First-principles data

| crystal | symmetry | theory | computed energy band gap [eV] |
|---|---|---|---|
| Ca<sub>2</sub>Mn<sub>7</sub>P<sub>4</sub> | Pmn2<sub>1</sub>, No. 31 | hybrid DFT (HSE06) | 0.00 |
| K2NiZr2F12·6H2O | P21/c | hybrid DFT (HSE06) | 6.53 |
| Ba<sub>2</sub>TiTe<sub>4</sub> | P2<sub>1</sub>/m, No. 11 | hybrid DFT (HSE06) | 1.85 |
| Tl<sub>3</sub>In<sub>3</sub>VBr<sub>8</sub> | R-3m, No. 166 | r²SCAN+U+rVV10 | 1.60 |
| Cs5V2S6 | C2/c | r²SCAN+rVV10 | 0.58 |
| La<sub>5</sub>AgTe<sub>4</sub> | Immm, No. 71 | r²SCAN+rVV10 | 0.00 |
| MgMnSe2 | Pna21 | r²SCAN+rVV10 | 2.91 |
| As<sub>2</sub>Te | P-3m1, No. 164 | hybrid DFT (HSE06) | 0.00 |
| CaP<sub>15</sub> | P-1, No. 2 | hybrid DFT (HSE06) | 0.00 |
| W<sub>8</sub>Mo<sub>2</sub>Fe | C2/m, No. 12 | DFT (r2SCAN) | 0.00 |
| Sr<sub>5</sub>CrN<sub>5</sub> | C2/m, No. 12 | hybrid DFT (HSE06) | 0.59 |
| Sr<sub>3</sub>Pd<sub>4</sub>Al<sub>2</sub> | C2/m, No. 12 | DFT (r2SCAN) | 0.00 |
| Cs<sub>2</sub>S<sub>2</sub> | Immm, No. 71 | r²SCAN+rVV10 | 1.91 |
| Ba<sub>2</sub>ThPoO<sub>6</sub> | R-3, No. 148 | hybrid DFT (HSE06) | 4.03 |
| CaCrF6 | R-3 | GW (G₀W₀@r²SCAN) | 3.70 |
| Li3Sc2(PO4)3 | P21/c | hybrid DFT (HSE06) | 6.98 |